Calculated properties

Within HSE06 on r²SCAN geometries, an O atom (bonded to 2 In and 1 Zn; to 2 In and 2 Zn without the defect; 2.23 Å from the defect) at an O vacancy (charge +2; the missing O was bonded to 2 In and 1 Ga; nearest metals In at 2.3 Å, In at 2.3 Å, Ga at 3.2 Å, Ga at 3.3 Å and Ga at 3.3 Å) in amorphous In-Ga-Zn oxide (In:Ga:Zn = 1:1:2) (remark: such values missed their lab check; a learned potential made the glass; includes a lasting rearrangement of the glass) is found to have a C_Q(¹⁷O) of 6.65 MHz.

Within r²SCAN+rVV10, Ca/Ti co-substituted AlN in the layered hexagonal phase, kept flat, with cation-site fractions of 8.33% and 8.33%, respectively (film constrained in plane to the (0001) net of the wurtzite phase, equibiaxial strain +2%, alloy modeled by one Al40Ca4Ti4N48 SQS) is found to have a volume/cation of 19.93 Å³, a ratio of lattice constants c/a of 1.349 and a mean biaxial stress (tension positive) of -17.3 GPa.

the oxidation of the Ge-Ge bond in the GeH(GeH3)(OH)-GeH3 cluster (a model for germanium) by CH3C(O)OOH in the presence of HF in aqueous medium (multi-step oxidation pathway, 3 extra explicit waters, 1 mol L⁻¹ pre-associated etchant) was studied in LC-ωPBE-D3(BJ)/SMD//B3LYP-D4 (remark: this method missed its lab check; the vibrations don't confirm a saddle), where its first transition-state free energy with respect to infinitely separated reactants (germanium–oxygen bond formation and hydrogen transfer, 25 °C) equals 38.5 kJ mol⁻¹.

Within PBEsol ΔSCF on r²SCAN+rVV10 geometries, a surface Hf atom (bonded to 6 O, and to F of the adsorbate; 0.9 Å below the adsorbate-free surface's top heavy atom; one of 3 alike) beside reacted SF4 (split into F3S (on Hf and O) and F (on Hf)) on clean (-111)-oriented monoclinic HfO2 surface (areal coverage of 0.76 per square nanometer) (remark: its lab check passed, but had no case like this; other products may be lower; less sure for a transition metal in a compound) is found to have a ΔBE(Hf 4f7/2) vs. the substrate peak of 0.13 eV.

Within r²SCAN+rVV10 on rescaled rev-vdW-DF2 geometries, Ir in place of one Pt atom 2.3 Å below the Pt(111) surface (remark: the same calculation in rev-vdW-DF2 missed its lab check on pure metals) is found to have an energy to replace one platinum atom with iridium using the elemental solids as reservoirs of 0.26 eV and an energy change on moving the impurity to this site from an equivalent site 4.6 Å below the surface of 0.04 eV.

An ordered alloy formed by replacing 1 out of every 8 In atoms with Be in InP [F-43m] (charge-neutral In7BeP8 cell with F-43m symmetry, sheared on the (111) plane in the [11-2] direction, remaining stresses relaxed to zero) was studied in RPBE (remark: not checked against measurements; earlier instabilities weren't tested; the crystal gives way abruptly), where its ideal shear strength (first maximum of the true stress) equals 4.55 GPa and its γ_eng at τ_peak equals 38.5 %.

Within r²SCAN+rVV10, the etch step (*N)3Si(NH2) + HF(g) + H2O(g) → (*N)2SiF(NH2) + *NH + H2O(g) (HF breaking the Si-N back bond, with H2O as the proton's relay) on a-Si3N4 surface at coverages of 4.3 nm⁻² for NH2 and 4.3 nm⁻² for NH (surface Si with pre-reaction bonds to N of 1.72, 1.75, 1.77 and 1.77 Å, of which the 1.77 Å one breaks, lateral cell area 1.16 nm²) (remark: this method missed its lab check on barriers; a higher saddle may lie on the way; a lower path may exist; a proton is already shared or passed in the adsorbed state; its edge-sharing tetrahedra may be unusually reactive; one patch of a glass that a learned potential made; one site of one small amorphous model; the surface is metastable, as it has a lower form) is found to have a ΔE‡ relative to the adsorbed reactants of 1.93 eV.

N on O's site next to a vacancy of In in bixbyite In2O3 [Ia-3] (on the In site with 6 O neighbours at a mean 2.19 Å, net spin 0 μB at charge +2 and 1 μB at charge +1) was studied in HISS (remark: it has rearranged away from the named sites; one charge is never the lowest (negative U); the host also self-traps holes; from an extrapolated curve; such barriers missed their lab check, and real ones can be far lower), where its Marcus hole-capture barrier, q = +1 equals 0.20 eV.

an α-In2Se3-type Ga2SSe2 monolayer ordered Se-Ga-S-Ga-Se upward (relaxed from a polar starting structure with the fourfold-coordinated metal at the bottom and the sixfold-coordinated one on top) was studied in r²SCAN+rVV10 (remark: not checked against measurements), where its Ga–S distance at Ga with 4 neighbours equals 2.20 Å, its Ga–Se distance at Ga with 4 neighbours equals 2.44 Å, its Ga–Se distance at Ga with 6 neighbours equals 2.49 Å and its Ga–S distance at Ga with 6 neighbours equals 2.63 Å.

Within HSE, an O vacancy near the interface of HfO2 on GaN(0001) (3.3 Å into the amorphous HfO2 from interface 1, the Ga face, (0001), of GaN against HfO2, at a site bonded to 4 Hf) (remark: one site in one model; one charge is only metastable; the glass itself may hold the carrier; not converged with the cell's size; this method missed its lab check; includes rebonding) is found to have a configuration-coordinate difference ΔQ between the -1 and -2 charge states of 18.6 amu^½ Å.

the gas-phase protolysis Ir(CH2CHCHCH2)Cp + HCl → Ir(CH2CHCHCH2)Cl + CpH was studied in ωB97X-D3(BJ), where its change in entropy from reactants to products at 298 K and 1 bar equals 49.9 J/(mol K) and its zero-point energy correction to the reaction enthalpy equals 6.6 kJ mol⁻¹.

Within r²SCAN+rVV10, initially bare α-quartz SiO2(0001), closed by siloxane bridges, after replacing 3.5 O per nm² by 2 F each (1.44 nm² cell) (remark: a rebuilt layer, which a real surface needn't reach; from a provisional projection) is found to have an avg. ICOHP(Si–O) before modification (intact back bonds, lifted surface Si bound to 1 added F) of -9.12 eV and a mean ICOHP of unbroken Si–O backbonds after surface modification (lifted surface Si bound to 1 added F) of -8.83 eV.

Within ωB97M-V/SMD//B3LYP-D4, Ge–Si bond cleavage in Ge(OH)F2-SiH3 (a cluster model of SiGe) by OH⁻ in aqueous solution (extra explicit waters: 3, etchant: 1 M, mechanism: associative) (remark: this method missed its lab check) is found to have an electronic energy of the reactant complex relative to the isolated reactants of -81.2 kJ mol⁻¹, an Eel(TS1) − Eel(separated reactants) for Ge–O bond formation with H transfer of -61.1 kJ mol⁻¹, an Eel(adduct intermediate) − Eel(separated reactants) of -134.5 kJ mol⁻¹, an electronic energy of TS2 (Ge-Si bond cleavage and H transfer) relative to the separated reactants of 28.7 kJ mol⁻¹ and an electronic energy change from the isolated reactants to the product complex of -156.3 kJ mol⁻¹.

Within r²SCAN+rVV10, the band of the umbrella of CH3 bonded to Al (the lower in wavenumber of 2 such; one mode per cell) at the reacting site before the step AlMe2* → AlMe* + Me* (earlier: AlMe3 monomer dissociates at its bond to Me) on clean a-InGaZnO4 (1.2 nm² supercell) (remark: such values missed their lab check in r2SCAN+rVV10; one small patch, and a learned potential made the glass) is found to have a wave number (harmonic) of 1151 cm⁻¹ and a harmonic wavenumber with deuterium substituted for hydrogen of 896 cm⁻¹.

The O-S pair (both atoms off-center substitutionals on Ir sites) in Ir [Fm-3m] (108 sites, O–S distance 2.11 Å, site-to-site distance 2.72 Å, zero shared host neighbours, O 2-fold and S 4-fold coordinated by Ir) was studied in PBEsol on rescaled r²SCAN geometries (remark: the same calculation in r2SCAN missed its lab check on indium's pairs in Cu and Ag; may include binding to the vacancies beside the guests), where its binding energy Eb (positive values indicate an attractive interaction) equals 0.935 eV.

Within ωB97M-V/SMD//B3LYP-D4, the aqueous cleavage of the Ge-Ge bond of GeH2(OH)-GeH3 (a cluster model of germanium) by HF2⁻ with NH4⁺ (3 further explicit waters, etchant at 1 mol/L, its parts already together, direct path with no adduct) (remark: this method missed its lab check; ωB97M-V's barriers for Ge and SiGe are far above those from measured etch rates) is found to have a gas-phase electronic term ΔE‡_gas of the Gibbs energy of activation at 25 °C of 70.5 kJ mol⁻¹, a continuum solvation contribution to the Gibbs energy of activation at 25 °C of 6.9 kJ mol⁻¹, a zero-point energy contribution to the Gibbs free energy of activation at 25 °C of 4.1 kJ mol⁻¹, a thermal enthalpy contribution to the Gibbs free energy of activation at 25 °C of 0.2 kJ mol⁻¹ and a −TΔS contribution to ΔG‡ at 25 °C of 49.6 kJ mol⁻¹.